Calculated properties

one-shot HSE06 on r²SCAN+rVV10 orbitals and geometries gives an m-HfO2 (011) slab in vacuum (P21/c, 8 cation layers) (p(2×1) cell, clean slab) (remark: not checked against measurements; the k-mesh can miss a band edge) an ionisation energy (mean of both faces) of 7.10 eV, an electron affinity (mean of both faces) of 1.60 eV and a calculated band gap (counting any surface states) of 5.5 eV. r²SCAN+rVV10 predicts that a self-standing TiO2(001) film of 6 cationic layers derived from the bulk brookite structure (indexed in a 9.2 × 5.4 × 5.1 Å basis, double-sided H2O adsorption, 7 per side per 50 Å² cell) (remark: the same calculation in HSE06 missed its lab check; some molecules are loosely bound and turn easily; sensitive to the arrangement of H; the k-mesh can miss a band edge) has an ionisation energy (from the bulk band edge, mean of both faces) of 6.86 eV. r²SCAN+rVV10 gives the 5-cation-layer free-standing (110) slab of α-PbO2-structured GeO2 (Pbcn) (orientation given in the axes of a 4.3 × 5.3 × 4.8 Å cell, both faces clean) (remark: not checked against measurements; the k-mesh can miss a band edge) an ionisation energy (mean of both faces) of 7.96 eV, an electron affinity (mean of both faces) of 5.55 eV and a calculated band gap (counting any surface states) of 2.4 eV. one-shot HSE06 on r²SCAN+rVV10 orbitals and geometries gives a T-phase (P42/nmc) Hf0.5Zr0.5O2 (100) film with 10 layers of metal ions and vacuum on both sides (clean slab, Hf and Zr on alternating planes, indexed to a 3.6 × 3.6 × 5.2 Å bulk cell) (remark: not checked against measurements; it may have no barrier to the lower form; only metastable; the k-mesh can miss a band edge) an ionisation energy (mean of both faces) of 6.91 eV, an electron affinity (mean of both faces) of 1.99 eV and a calculated band gap (counting any surface states) of 4.9 eV. r²SCAN+rVV10 predicts that a substrate-free film with 5 layers of cations cut parallel to (001) from a theta-phase Al2O3 crystal (C2/m) (orientation given in the axes of a 11.8 × 2.9 × 5.6 Å cell, both faces clean) (remark: not checked against measurements; the k-mesh can miss a band edge) has an ionisation energy (face with the higher vacuum level) of 6.86 eV, an ionisation energy (face with the lower vacuum level) of 6.52 eV, an electron affinity (face with the higher vacuum level) of 3.83 eV, an electron affinity (face with the lower vacuum level) of 3.49 eV and a calculated band gap (counting any surface states) of 3.0 eV. r²SCAN+rVV10 gives an unsupported (10-10) slab of corundum-type α-Ga2O3 (space group R-3c) containing 7 cation layers (orientation given in the axes of a 5.0 × 5.0 × 13.4 Å cell, both faces clean) (remark: not checked against measurements; the k-mesh can miss a band edge) an ionisation energy (mean of both faces) of 7.20 eV, an electron affinity (mean of both faces) of 4.78 eV and a calculated band gap (counting any surface states) of 2.4 eV. one-shot HSE06 on r²SCAN+rVV10 orbitals and geometries gives a free-standing (100) film of 8 cation layers cut from non-polar orthorhombic (Pbcn) ZrO2 (indexed on a 5.0 × 5.6 × 5.2 Å cell, bare) (remark: this method missed its lab check; the Pbcn crystal isn't quite a minimum; it may have no barrier to the lower form; only metastable; the k-mesh can miss a band edge) an ionisation energy (from the bulk band edge, mean of both faces) of 8.80 eV. one-shot HSE06 on r²SCAN+rVV10 orbitals and geometries gives a free-standing (0001) film of 8 cation layers cut from layered hexagonal (P63/mmc) AlN (orientation given in the axes of a 3.3 × 3.3 × 4.1 Å cell, both faces clean) (remark: this method missed its lab check; the k-mesh can miss a band edge) an ionisation energy (from the bulk band edge, mean of both faces) of 5.58 eV. r²SCAN+rVV10 gives an unsupported 5-cation-layer slab model of the (111) surface of cubic fluorite CeO2 (Fm-3m) (double-sided H2O adsorption, 3 per side per 51 Å² cell) (remark: not checked against measurements; sensitive to the arrangement of H; the k-mesh can miss a band edge) an ionisation energy (face with the higher vacuum level) of 6.53 eV, an ionisation energy (face with the lower vacuum level) of 6.11 eV, an electron affinity (face with the higher vacuum level) of 4.43 eV, an electron affinity (face with the lower vacuum level) of 4.00 eV and a calculated band gap (counting any surface states) of 2.1 eV. r²SCAN+rVV10 gives an m-HfO2 (-111) slab in vacuum (P21/c, 6 cation layers) (2 Hf of the second cation layer replaced by Nd, with 1 O vacancy, per 44 Å² cell, no adsorbates) (remark: not checked against measurements; the k-mesh can miss a band edge; 4f levels left out) an ionisation energy (face near the dopants) of 6.34 eV, an ionisation energy (far face) of 6.26 eV, an electron affinity (face near the dopants) of 2.68 eV, an electron affinity (far face) of 2.59 eV and a calculated band gap (counting any surface states) of 3.7 eV. one-shot HSE06 on r²SCAN+rVV10 orbitals and geometries gives a free-standing (100) slab of polar orthorhombic (Pca21) Hf0.5Zr0.5O2 with 6 cation layers (polar axis c, Hf and Zr in alternate planes, 1×2 cell, bare, doped with 1 La for Hf and 1 interstitial H per 51 Å² cell, dopants in the middle layers) (remark: not checked against measurements; the k-mesh can miss a band edge) an ionisation energy (face with the higher vacuum level before doping) of 8.30 eV, an ionisation energy (face with the lower vacuum level before doping) of 8.29 eV, an electron affinity (face with the higher vacuum level before doping) of 3.02 eV, an electron affinity (face with the lower vacuum level before doping) of 3.01 eV and a calculated band gap (counting any surface states) of 5.3 eV. HSE06 on r²SCAN+rVV10 geometries predicts that a free-standing (100) film of 4 cation layers cut from rock salt (Fm-3m) MgO (bare) (remark: not checked against measurements; the k-mesh can miss a band edge) has an ionisation energy (mean of both faces) of 6.10 eV, an electron affinity (mean of both faces) of 1.15 eV and a calculated band gap (counting any surface states) of 5.0 eV.